formula, case, functional, remark, ΔE_elec(singlet − triplet) [eV]
gaseous Cr(C6H6)(CO)2, name: (benzene)dicarbonylchromium, r²SCAN-D4//ωB97X-D3(BJ), a ground state's spin is unsure, 0.13
gaseous MnCp(CO)(PF3), name: carbonyl(cyclopentadienyl)(trifluorophosphine)manganese, r²SCAN-D4//ωB97X-D3(BJ), a ground state's spin is unsure, 0.14
gaseous Fe(CO)3(PF3), name: tricarbonyl(trifluorophosphine)iron, PBE0-D3(BJ)//ωB97X-D3(BJ), "the singlet is spin-contaminated, so the true gap is probably about twice this; a ground state's spin is unsure", 0.36